PBEsol with spin–orbit coupling gives NiIrZn2 in P4/mmm, #123 a plasma energy of 5.1 eV, a root mean square Fermi speed of 0.64 ×10⁶ m/s, a states of both spins at Fermi level of 0.31 per eV per atom, an electron phonon coupling lambda of 0.13, a transport electron phonon coupling of 0.14 and a phonon energy below which half of the transport coupling lies of 12 meV.